* the gas-phase dissociation BMe2(OCH2CF3)⁺ → BMe(OCH2CF3) + CH3⁺: ωB97M-V//ωB97X-D3(BJ) (remark: not checked against measurements) energy change on dissociation at 0 K 4.32 eV